Calculations on orthorhombic Fe1 Ni2 Pt1 (space group No. 74) with MACE-MPA-0 (machine-learned potential) yield a lowest optical phonon frequency at Γ (imaginary shown as negative) of 74.86 cm^-1.
Calculations on InGaAlAs3 (space group P3m1) with PBE yield a lowest optical phonon frequency at Γ (imaginary shown as negative) of 43.81 cm^-1.